According to HSE06, on the structure from r2SCAN, of the electrons alone, at long wavelengths, zinc-blende GaP in F4̄3m has a n (HSE06) of 2.980 and a birefringence at the HSE06 level of 0.000. In experiments on GaP (F-43m), the refractive index is 3.37 (sphalerite).
At the HSE06, on the structure from HSEsol, of the electrons alone, at long wavelengths level, chalcopyrite CuBSe₂ shows a n (HSE06) of 2.793 and a birefringence at the HSE06 level of 0.031.
At the HSE06, on the structure from r2SCAN, of the electrons alone, at long wavelengths level, Cu1 N2 P1 in I4̄2d shows a n (HSE06) of 2.331 and a birefringence at the HSE06 level of 0.017.
According to HSE06, on the structure from r2SCANh, of the electrons alone, at long wavelengths, Lu3CuSiS7 in P63 has a n (HSE06) of 2.560 and a birefringence at the HSE06 level of 0.036.
According to HSE06, on the structure from r2SCAN, of the electrons alone, InBF4 in I-42m has a n (HSE06) of 1.497 and a birefringence at the HSE06 level of 0.019.
At the HSE06, on the structure from HSE06, of the electrons alone level, Al1 Li1 O2 in I4̄2d shows a n (HSE06) of 1.619 and a birefringence at the HSE06 level of 0.017. Experiment gives Al1 Li1 O2 (orthorhombic, Pna21) a refractive index of 1.615 (at 589 nm, greatest principal value).
At the HSE06, on the structure from HSEsol, of the electrons alone, at long wavelengths level, Be2 Pd1 S3 in P4₂/mmc shows a n (HSE06) of 2.606 and a birefringence at the HSE06 level of 0.076.
According to HSE06, on the structure from r2SCAN0, of the electrons alone, at long wavelengths, BeH2B2O5 in P1 has a n (HSE06) of 1.667 and a birefringence at the HSE06 level of 0.048.
According to HSE06, on the structure from r2SCAN, of the electrons alone, at long wavelengths, As1 Be1 Na1 in P6₃/mmc has a n (HSE06) of 2.658 and a birefringence at the HSE06 level of 0.398.
At the HSE06, on the structure from r2SCAN, of the electrons alone, at long wavelengths level, Ca2 I1 N1 in P6₃/mmc shows a n (HSE06) of 2.230 and a birefringence at the HSE06 level of 0.019.
According to HSE06, on the structure from r2SCAN, of the electrons alone, at long wavelengths, double perovskite Ba₂LuTaO₆ has a n (HSE06) of 2.026 and a birefringence at the HSE06 level of 0.000.
At the HSE06, on the structure from r2SCAN, of the electrons alone, at long wavelengths level, Hf2 O6 Sn1 in Pbcn shows a n (HSE06) of 2.013 and a birefringence at the HSE06 level of 0.055.